Crystal; System; Method; Remark; log10 uptake rate on Ru(0001) minus log10 uptake rate on ZrO2 at 150 °C; log10 uptake rate on Ru(0001) minus log10 uptake rate on ZrO2 at 250 °C
Ru(0001) (bare) versus the hydroxylated monoclinic ZrO2(-111) surface (4.5 bridging OH groups per nm²); "initial uptake of tricarbonyl(trimethylenemethane)ruthenium after the inhibitor butylphosphonic acid (100 Pa; a layer with a one-molecule gap in each cell wherever it stays), precursor at 10 Pa"; transition-state theory on rev-vdW-DF2//r2SCAN+rVV10 (no better than guessing on published processes); "this method missed its lab check on sticking probabilities; first steps on ideal surfaces, not a film's selectivity; this approach missed its lab check on selectivity; uptake on Ru(0001) is rough; uptake on ZrO2 is rough"; 0.1; -0.1